Computed values

r2SCAN meta-GGA predicts that the Ti_Cu substitutional defect at the (112) symmetric [1-10]-tilt grain boundary in θ-CuAl<sub>2</sub> (substituted for Cu where the boundary is most open, one solute atom per 0.83 nm² of grain boundary) (remark: not checked against measurements) has a segregation energy from substitutional solution in the CuAl<sub>2</sub> bulk (negative when the solute is bound) of -1.16 eV.